## Hf2FePd in P4/mmm
r²SCAN results
hyperbolic bandwidth: 0.00 eV
mean ε2 over 800–2500 nm (interband only, no Drude term): 36